Computed values

We ran DFT (PBE) on rhombohedral Sr$_{6}$Li$_{2}$SbAsO$_{12}$ in R$\bar{3}$ (remark: doubtful: it includes the strain energy of another functional's geometry) and found that its formation energy referenced to the R$\bar{3}$c phases of LiSr$_{3}$SbO$_{6}$ and LiSr$_{3}$AsO$_{6}$ is 1.652 meV per atom.